Computed values

Task: estimate the r2SCAN+rVV10 result for La3RuSbSiO2Br in P4/nmm.
Answer: magnetization M 0.00 μ_B/atom